With DFT (r2SCAN), we obtain for sigma-9 (114)[11̄0] symmetric tilt grain boundary in bcc Mo containing Ca (1 solute atom per 0.84 nm²) (remark: not checked against measurements) an E(solute at its as-cleaved free-surface site) − E(solute on a substitutional site in bulk Mo) of -4.13 eV.